Task: estimate the DFT (PBEsol) result for a Cl-on-B substitution in hexagonal NbTiB4 in P6/mmm (1 in 16).
Answer: density of states within about 0.4 eV of the Fermi energy 0.316 states/eV per atom

Q: What does DFT (PBE) give for a neutral Ga antisite on the P site in rhombohedral ordered GaP0.5Sb0.5 in R3m (28-atom cell)?
A: The density of states within about 0.4 eV of the Fermi energy is 0.215 states/eV per atom.

Task: estimate the DFT (PBEsol) result for a Si-on-C substitution (site 2 of 4) in monoclinic Ta2HfC3 in P2/m (8.33% Si).
Answer: density of states within about 0.4 eV of the Fermi energy 0.297 states/eV per atom

Task: estimate the revTPSS result for Bi substituting for Nb (next to 6 N) in Ta2Nb2CN3 in P3m1 (25% Bi).
Answer: density of states within about 0.4 eV of the Fermi energy 0.412 states/eV per atom

Q: What does DFT (PBEsol) give for a neutral Ta vacancy defect in orthorhombic TaTiSi4 in Amm2 (30-atom cell)?
A: The density of states within about 0.4 eV of the Fermi energy is 0.305 states/eV per atom.

Task: estimate the DFT (PBEsol) result for monoclinic GaZrH3 in C2/c.
Answer: density of states within about 0.4 eV of the Fermi energy 0.208 states/eV per atom

Q: What does PBE+D3(BJ) give for a Br-on-S substitution (site 3 of 4) in monoclinic W2NbS4Se2 in Cm (1 in 12) (remark: doubtful)?
A: The density of states within about 0.4 eV of the Fermi energy is 0.233 states/eV per atom.

Q: What does DFT (PBEsol) give for an Au-on-Pt substitution in trigonal CuPtAg in P3m1 (11.1% Au)?
A: The density of states within about 0.4 eV of the Fermi energy is 0.384 states/eV per atom.

Q: What does DFT (PBEsol) give for a N-on-C substitution (next to 2 Mo and 4 W) in orthorhombic ordered W0.5Mo0.5C in Pmm2 (1 in 16)?
A: The density of states within about 0.4 eV of the Fermi energy is 0.154 states/eV per atom.

Task: estimate the DFT (PBEsol) result for a Zr-on-Ti substitution (next to 2 Ag, 4 Cu and 8 Ti) in tetragonal CuAgTi2 in P4mm (1 in 16).
Answer: density of states within about 0.4 eV of the Fermi energy 0.607 states/eV per atom

Q: What does PBE+D2 give for a neutral S vacancy defect in trigonal MoNbSSe3 in P3m1 (24-atom cell) (remark: doubtful: the average over energy may be far from the value at the Fermi level itself, and can even change the other way)?
A: The density of states within about 0.4 eV of the Fermi energy is 0.512 states/eV per atom.

Task: estimate the PBE+D3 result for an Au-on-Ag substitution (site 6 of 10) in trigonal HgAg5 in P3m1 (10% Au).
Answer: density of states within about 0.4 eV of the Fermi energy 0.271 states/eV per atom

Q: What does r2SCAN+rVV10 give for Mo substituting for V in VTaNbC3 in P3m1 (1 in 4)?
A: The density of states within about 0.4 eV of the Fermi energy is 0.381 states/eV per atom.

Q: What does DFT (PBE) give for a neutral Li vacancy in Li2RhPtGa4 in R-3m (32-atom cell)?
A: The density of states within about 0.4 eV of the Fermi energy is 0.355 states/eV per atom.

Q: What does GFN1-xTB (tight binding) give for an Al-on-Si substitution in trigonal Ge2SiC in P3m1 (1 in 9)?
A: The density of states within about 0.4 eV of the Fermi energy is 0.171 states/eV per atom.

Q: What does PBE+D3(BJ) give for a neutral S vacancy in SnPtSSe3 in P3m1 (24-atom cell)?
A: The density of states within about 0.4 eV of the Fermi energy is 0.202 states/eV per atom.

Q: What does DFT (PBEsol) give for orthorhombic Cu2Ni in Immm (remark: doubtful)?
A: The density of states within about 0.4 eV of the Fermi energy is 0.784 states/eV per atom.

Q: What does DFT (PBEsol) give for Ti5C2N3 in C2/m?
A: The density of states within about 0.4 eV of the Fermi energy is 0.330 states/eV per atom.

Q: What does DFT (PBEsol) give for an Al-on-Co substitution in tetragonal PtCoFe6 in P4/mmm (1 in 4)?
A: The density of states within about 0.4 eV of the Fermi energy is 0.814 states/eV per atom, the spin polarization P close to the Fermi level is -36.33 %, the net magnetic moment of the simulation cell (spin only) is 69.25 Bohr magnetons and the highest spin moment of any atom is 2.667 Bohr magnetons.

Q: What does WC give for Be substituting for Ga in InGaAsSb in R3m (1 in 7)?
A: The density of states within about 0.4 eV of the Fermi energy is 0.131 states/eV per atom.

Task: estimate the DFT-LDA result for Se substituting for S (site 1 of 3) in NbWS3Te in P3m1 (1 in 12) (remark: doubtful).
Answer: density of states within about 0.4 eV of the Fermi energy 0.503 states/eV per atom

Task: estimate the DFT (PBE) result for a neutral Pt vacancy defect (site 2 of 4) in trigonal ordered PtS0.75Se1.25 in P3m1 (36-atom cell) (remark: doubtful: the average over energy may be far from the value at the Fermi level itself, and can even change the other way).
Answer: density of states within about 0.4 eV of the Fermi energy 0.314 states/eV per atom

Task: estimate the BLYP result for a Pt-on-Ni substitution in monoclinic Al3CuNiCo in C2 (1 in 4).
Answer: density of states within about 0.4 eV of the Fermi energy 0.408 states/eV per atom

Q: What does DFT (PBE) give for a neutral W vacancy defect (site 1 of 2) in trigonal Mo2W2TaN5 in P3m1 (40-atom cell)?
A: The density of states within about 0.4 eV of the Fermi energy is 0.401 states/eV per atom.

Q: What does DFT (PBEsol) give for trigonal VSiC2 in P3m1 (remark: doubtful: the average over energy may be far from the value at the Fermi level itself, and can even change the other way)?
A: The density of states within about 0.4 eV of the Fermi energy is 0.432 states/eV per atom.

Task: estimate the DFT (PBE) result for an In-on-Cd substitution in cubic PdCdLi2 in Fm-3m (12.5% In) (remark: doubtful).
Answer: density of states within about 0.4 eV of the Fermi energy 0.327 states/eV per atom

Task: estimate the DFT (PBEsol) result for monoclinic ZrHfCu in C2/m.
Answer: density of states within about 0.4 eV of the Fermi energy 0.988 states/eV per atom and ΔH_mix relative to CuZr2 (C2/m) and CuHf2 (C2/m) 5.220 meV/atom

Task: estimate the DFT (PBE) result for Se substituting for P in Li2GaPTe in P4/mmm (1 in 5).
Answer: density of states within about 0.4 eV of the Fermi energy 0.235 states/eV per atom

Task: estimate the r2SCAN meta-GGA result for AuCu3-type YSn3 in Pm-3m.
Answer: density of states within about 0.4 eV of the Fermi energy 0.468 states/eV per atom

Task: estimate the DFT-LDA result for tetragonal AlLa6As in P4/mmm.
Answer: density of states within about 0.4 eV of the Fermi energy 1.086 states/eV per atom

Task: estimate the SCAN result for a neutral Li vacancy defect in CsCl-type HgLi in Pm-3m (32-atom cell).
Answer: density of states within about 0.4 eV of the Fermi energy 0.302 states/eV per atom

Q: What does TPSS give for a Mo-on-W substitution in hexagonal WNbS2Se2 in P-6m2 (1 in 4) (remark: doubtful)?
A: The density of states within about 0.4 eV of the Fermi energy is 0.397 states/eV per atom.